DFT results

Crystal	Case	Method	Remark	ΔH_298 with respect to the isolated reactants [kJ mol⁻¹]
reactant complex of the gas-phase abstraction Ta((CH3)3CN)(N(CH3)2)3 + CH3 → Ta(CH3C(CH2)(CH3)N)(N(CH3)2)3 + CH4	doublet	ωB97M-V//ωB97X-D3(BJ)	not checked against measurements	-5.0
Si(OCH3)3(CH2CH2CH3)···cyclo[NHSiH2NHSiH2] reactant complex leading to Si(OCH3)2(CH2CH2CH3)(NHSiH2NHSiH2OCH3) in the gas phase	singlet; second reactant: a molecular model of a silazane ring of two Si; surface modeled: silicon nitride	PW6B95-D3(BJ)//ωB97X-D3(BJ)	not checked against measurements; a structure keeps a stray imaginary mode	-29.0
the reactant complex of the gas-phase abstraction RhH(CO)4 + Cl → Rh(CO)4 + HCl	doublet	ωB97M-V//ωB97X-D3(BJ)	not checked against measurements	-114.5
the reactant complex of the gas-phase protolysis HfI4 + CH3CH(CH3)OH → Hf(CH3CH(CH3)O)I3 + HI	singlet	r2SCAN-D4//ωB97X-D3(BJ)	not checked against measurements	-77.2
post-reaction complex of the gas-phase protolysis Nb(CH3O)5 + HI → Nb(CH3O)4I + CH3OH	singlet	ωB97M-V//ωB97X-D3(BJ)	not checked against measurements	-96.9
post-reaction complex of the silylation Ti(CH3)Cl3 + SiH2Cl2 → Ti(SiHCl2)(CH3)Cl2 + HCl in the gas phase	singlet	r2SCAN-D4//ωB97X-D3(BJ)	not checked against measurements	158.5
the reactant complex of the gas-phase abstraction Ir(cod)Cp + H → Ir(cyclo[CH2CH2CHCHCH2CHCHCH])Cp + H2	doublet; cod: 1,5-cyclooctadiene	PW6B95-D3(BJ)//ωB97X-D3(BJ)	not checked against measurements	-55.6
intermediate in the gas-phase ligand-exchange reaction Ta(CH3)2Cl3 + Al(CH3)3 → Ta(CH3)3Cl2 + Al(CH3)2Cl	singlet, with both the old and the new bonds	PW6B95-D3(BJ)//ωB97X-D3(BJ)	not checked against measurements	-39.0